Computed values

[PET-OMAD-S (machine-learned potential)] orthorhombic MoNb in Imma: energy of formation = -0.1 eV/atom
[PET-OMat-S (machine-learned potential)] SrNa2SiTe4 in I-42m: energy of formation = -0.8 eV/atom
[HSE06] tetragonal PdTa2 in I4/mmm: volume = 17 Å³/atom
[PET-OMat-S (machine-learned potential)] tetragonal Cs2GeCl5Br in I4mm: bulk modulus = 8 GPa